DFT results

intermetallic TiCo2Pt in P4/mmm
functional: SevenNet-l3i5 (machine-learned potential)
elastic stiffness c44: 86.35 GPa
Poisson's ratio (Voigt–Reuss–Hill average): 0.343
aggregate compressional wave velocity VP: 5.106 km s⁻¹
transverse sound velocity vt of the polycrystalline aggregate: 2.498 km s⁻¹
elastic Debye temperature θD: 354.6 K

Al2B3N4Sb in Imm2
functional: PET-OMAD-S (machine-learned potential)
lowest optical phonon frequency at Γ (imaginary shown as negative): 56.64 cm⁻¹